First-principles data

According to TPSSh, rhombohedral ordered Cd0.2Hg0.2Zn0.6Te (space group R3m) has a computed lowest direct band-gap energy E_dir of 1.095 eV.